At the CCSD(T)//PBE0-D3(BJ) level, the gas-phase reaction HfH4 + H2O → HfH3(OH) + H2 (remark: not checked against measurements) shows a ΔH(298 K) of reaction of -217.3 kJ mol⁻¹.